Simulation summary

Formula, Symmetry, Method, D(E) averaged from about 0.2 eV below to about 0.2 eV above E_F [states/eV per atom], Mean carrier speed at the Fermi energy [10⁵ m/s], Direction-averaged ω_p [eV], Intraband plasma energy for polarisation parallel to the basal plane [eV], Drude plasma frequency for light polarized along c [eV], Orientation-averaged ρλ product [10⁻¹⁶ Ω m²]
Mo2VRh intermetallic, #123, r²SCAN, 1.020, 3.096, 5.181, 5.235, 5.071, 7.901